DFT results

Within LAK on r2SCAN geometries, a Ga atom (bonded to 4 O; 2.62 Å from the defect) at interstitial H (charge +1; as a hydroxyl; nearest metals Zn at 2.3 Å, Zn at 2.4 Å, Zn at 2.5 Å, Ga at 2.6 Å and In at 2.9 Å) in InGaZnO$_{4}$ (amorphous, quench rate = 3 K/ps) (remark: such values missed their lab check; a learned potential made the glass; includes a lasting rearrangement of the glass; the sign means little, as η is near 1) is found to have a quadrupole coupling C_Q of ⁷¹Ga of -19.7 MHz.
Within HSE06 on r2SCAN geometries, a Ga atom (bonded to 4 O; 3.88 Å from the defect) at an O vacancy (charge +2; the missing O was bonded to 2 Ga and 1 Zn; nearest metals Zn at 1.7 Å, Ga at 2.2 Å, Ga at 2.6 Å, Ga at 3.1 Å and Zn at 3.1 Å) in amorphous Ga-Zn-O with Ga:Zn = 2:1 (remark: such values missed their lab check; a learned potential made the glass; includes a lasting rearrangement of the glass) is found to have a quadrupole coupling C_Q of ⁷¹Ga of -5.2 MHz.
Within LAK on r2SCAN geometries, a Ga atom (neighbours O at 1.85, 1.85, 1.85 and 1.87 Å; nearest metal Zn at 3.10 Å; 3.13 Å from the defect) at interstitial H (charge +1; as a hydroxyl; nearest metals Ga at 2.4 Å, Zn at 2.6 Å, In at 3.0 Å, Ga at 3.1 Å and Zn at 3.3 Å) in a-InGaZnO (In:Ga:Zn = 1:3:2) (remark: such values missed their lab check; a learned potential made the glass) is found to have a quadrupole coupling C_Q of ⁷¹Ga of 10.3 MHz and a field-gradient asymmetry η of 0.45.
A Ga atom (bonded to 5 O; to 4 O without the defect; 1.77 Å from the defect) at an O vacancy (charge +2; the missing O was bonded to 3 Ga; nearest metals Ga at 1.8 Å, Ga at 2.0 Å, Ga at 2.4 Å, Ga at 3.2 Å and Ga at 3.2 Å) in amorphous Ga-Zn-O with Ga:Zn = 5:1 was studied in LAK on r2SCAN geometries (remark: such values missed their lab check; a learned potential made the glass), where its quadrupole coupling C_Q of ⁷¹Ga equals -6.3 MHz.
Within DFT (r2SCAN), a Ga atom (bonded to 6 O at 1.95 to 2.13 Å) in amorphous Ga2O3 (defect-free, quenched sample 5) (remark: such values missed their lab check; a learned potential made the glass; the sign means little, as η is near 1) is found to have a quadrupole coupling C_Q of ⁷¹Ga of -3.9 MHz and a field-gradient asymmetry η of 0.96.
Within DFT (r2SCAN), a Ga atom (bonded to 4 O; 3.53 Å from the defect) at an O vacancy (charge 0; the missing O was bonded to 2 In and 2 Ga; nearest metals Ga at 1.7 Å, Ga at 1.8 Å, In at 2.0 Å, In at 2.4 Å and In at 3.5 Å) in a-InGaZnO (In:Ga:Zn = 3:2:1) (remark: such values missed their lab check; a learned potential made the glass; includes a lasting rearrangement of the glass) is found to have a quadrupole coupling C_Q of ⁷¹Ga of 15.5 MHz and a field-gradient asymmetry η of 0.16.
Within HSE06 on r2SCAN geometries, a Ga atom (bonded to 5 O; to 6 O without the defect; 2.41 Å from the defect) at an O vacancy holding one H (charge -1; as H on metal; the missing O was bonded to 3 Ga; nearest metals Ga at 1.5 Å, Ga at 2.1 Å, Ga at 2.4 Å, Ga at 3.7 Å and Ga at 3.8 Å) in a-InGaZnO (In:Ga:Zn = 1:4:1) (remark: such values missed their lab check; a learned potential made the glass; metals trap two of the electrons, and in HSE06 such forms are almost never as stable as charge +1) is found to have a quadrupole coupling C_Q of ⁷¹Ga of 18.3 MHz.
Within HSE06 on r2SCAN geometries, a Ga atom (with a share of the trapped electrons; neighbours O at 1.88, 1.96, 2.02 and 2.06 Å; nearest metal Ga at 2.63 Å; 1.71 Å from the defect) at an O vacancy (charge 0; the missing O was bonded to 3 Ga; nearest metals Ga at 1.5 Å, Ga at 1.7 Å, Ga at 1.9 Å, Ga at 3.6 Å and Ga at 3.6 Å) in amorphous In-Ga-O with In:Ga = 1:5 (remark: such values missed their lab check; a learned potential made the glass) is found to have a quadrupole coupling C_Q of ⁷¹Ga of -15.6 MHz and a field-gradient asymmetry η of 0.54.
Within LAK on r2SCAN geometries, a Ga atom (with a share of the trapped electrons; neighbours O at 1.87, 1.90 and 1.94 Å; nearest metal Ga at 2.44 Å; 1.76 Å from the defect) at an O vacancy (charge 0; the missing O was bonded to 1 In and 2 Ga; nearest metals Ga at 1.7 Å, Ga at 1.8 Å, In at 2.6 Å, In at 3.2 Å and Zn at 3.5 Å) in a-InGaZnO (In:Ga:Zn = 2:3:1) (remark: such values missed their lab check; a learned potential made the glass) is found to have a quadrupole coupling C_Q of ⁷¹Ga of -24.9 MHz and a field-gradient asymmetry η of 0.76.
Within DFT (r2SCAN), a Ga atom (bonded to 4 O at 1.84 to 1.89 Å) in a-InGaZnO (In:Ga:Zn = 1:3:6) (defect-free, quenched sample 5) (remark: such values missed their lab check; a learned potential made the glass) is found to have a quadrupole coupling C_Q of ⁷¹Ga of 20.8 MHz and a field-gradient asymmetry η of 0.63.
Within HSE06 on r2SCAN geometries, a Ga atom (bonded to 4 O; 2.40 Å from the defect) at an O vacancy holding two H (charge +2; as one H on metal and a hydroxyl; the missing O was bonded to 1 In, 1 Ga and 1 Zn; nearest metals Zn at 1.9 Å, Ga at 2.1 Å, In at 2.9 Å, Ga at 3.3 Å and Ga at 3.3 Å) in amorphous In-Ga-Zn oxide (In:Ga:Zn = 1:2:1) (remark: such values missed their lab check; a learned potential made the glass) is found to have a quadrupole coupling C_Q of ⁷¹Ga of 29.9 MHz.
Within DFT (r2SCAN), a Ga atom (bonded to 4 O at 1.84 to 1.91 Å) (the lower in coupling of 2 such) in amorphous Ga-Zn oxide (Ga:Zn = 1:1) (defect-free, quenched sample 8) (remark: such values missed their lab check; a learned potential made the glass) is found to have a quadrupole coupling C_Q of ⁷¹Ga of -21.7 MHz and a field-gradient asymmetry η of 0.83.
A Ga atom (bonded to 5 O; to 4 O without the defect; 3.93 Å from the defect) at an O vacancy holding one H (charge -1; as H on metal; the missing O was bonded to 1 In and 2 Ga; nearest metals Ga at 2.0 Å, Ga at 2.2 Å, In at 2.3 Å, In at 2.8 Å and In at 3.5 Å) in amorphous In-Ga-O with In:Ga = 1:1 was studied in DFT (r2SCAN) (remark: such values missed their lab check; a learned potential made the glass; metals trap two of the electrons, and in HSE06 such forms are almost never as stable as charge +1; includes a lasting rearrangement of the glass), where its quadrupole coupling C_Q of ⁷¹Ga equals -21.3 MHz and its field-gradient asymmetry η equals 0.59.
Within LAK on r2SCAN geometries, a Ga atom (neighbours O at 1.83, 1.85 and 1.87 Å; H at 1.64 Å; nearest metal Ga at 2.98 Å; 1.64 Å from the defect) at an O vacancy holding two H (charge +2; as one H on metal and a hydroxyl; the missing O was bonded to 2 Ga and 1 Zn; nearest metals Ga at 1.8 Å, Zn at 1.9 Å, Ga at 2.8 Å, Ga at 3.2 Å and In at 3.5 Å) in a-InGaZnO (In:Ga:Zn = 10:1:1) (remark: such values missed their lab check; a learned potential made the glass) is found to have a quadrupole coupling C_Q of ⁷¹Ga of -8.0 MHz and a field-gradient asymmetry η of 0.53.
A Ga atom (bonded to 4 O; 2.45 Å from the defect) at an O vacancy holding two H (charge +2; as one H on metal and a hydroxyl; the missing O was bonded to 4 Zn; nearest metals Zn at 1.8 Å, Zn at 1.9 Å, Zn at 2.1 Å, Zn at 2.4 Å and Zn at 3.4 Å) in amorphous Ga-Zn oxide (Ga:Zn = 1:2) was studied in DFT (r2SCAN) (remark: such values missed their lab check; a learned potential made the glass), where its quadrupole coupling C_Q of ⁷¹Ga equals 23.6 MHz and its field-gradient asymmetry η equals 0.40.
A Ga atom (bonded to 5 O; 2.56 Å from the defect) at an O vacancy holding one H (charge -1; as H on metal; the missing O was bonded to 1 In and 2 Ga; nearest metals Ga at 1.5 Å, In at 1.6 Å, Ga at 2.3 Å, Ga at 3.3 Å and In at 3.4 Å) in amorphous In-Ga-O with In:Ga = 1:2 was studied in HSE06 on r2SCAN geometries (remark: such values missed their lab check; a learned potential made the glass; metals trap two of the electrons, and in HSE06 such forms are almost never as stable as charge +1), where its quadrupole coupling C_Q of ⁷¹Ga equals -13.5 MHz.
A Ga atom (neighbours O at 1.82, 1.84 and 1.90 Å; H at 1.60 Å; nearest metal Ga at 3.06 Å; 1.6 Å from the defect) at an O vacancy holding one H (charge -1; as H on metal; the missing O was bonded to 2 In and 1 Ga; nearest metals In at 2.0 Å, In at 2.1 Å, Ga at 2.1 Å, Zn at 2.7 Å and Zn at 3.2 Å) in a-InGaZnO (In:Ga:Zn = 2:1:1) was studied in HSE06 on r2SCAN geometries (remark: such values missed their lab check; a learned potential made the glass; it may ionize in a larger cell; metals trap two of the electrons, and in HSE06 such forms are almost never as stable as charge +1), where its quadrupole coupling C_Q of ⁷¹Ga equals -16.8 MHz and its field-gradient asymmetry η equals 0.81.
A Ga atom (bonded to 4 O; 3.63 Å from the defect) at an O vacancy (charge +2; the missing O was bonded to 4 Zn; nearest metals Zn at 2.2 Å, Zn at 2.5 Å, Zn at 2.6 Å, Ga at 3.3 Å and Ga at 3.6 Å) in amorphous In-Ga-Zn oxide (In:Ga:Zn = 1:1:2) was studied in LAK on r2SCAN geometries (remark: such values missed their lab check; a learned potential made the glass), where its quadrupole coupling C_Q of ⁷¹Ga equals 8.5 MHz.
Within HSE06 on r2SCAN geometries, a Ga atom (bonded to 5 O at 1.89 to 2.10 Å) in amorphous In-Ga-O with In:Ga = 2:1 (defect-free, quenched sample 3) (remark: such values missed their lab check; a learned potential made the glass) is found to have a quadrupole coupling C_Q of ⁷¹Ga of 25.2 MHz.